| Formula | Space group | Case | Theory | Result |
|---|---|---|---|---|
| InGaY2N4 | P-42m | -0.75% biaxial strain in the (100) plane | DFT (PBE) | lattice constant c 4.925 Å; density 5.437 g/cm³; mean distance to the nearest neighbour 2.108 Å; shortest distance from Y to its first shell of neighbours 2.242 Å; longest distance from Y to its first shell of neighbours 2.243 Å; strain normal to the (100) plane 1.021 % |
| Co1 Fe2 Ga1 | Fm3̄m | - | DFT (PBEsol) | density of states within about 0.2 eV of the Fermi level 1.158 states/eV per atom; mean Fermi velocity 2.516 10⁵ m/s; spin polarisation near the Fermi level -56.70 %; largest spin moment on one atom 1.985 μB |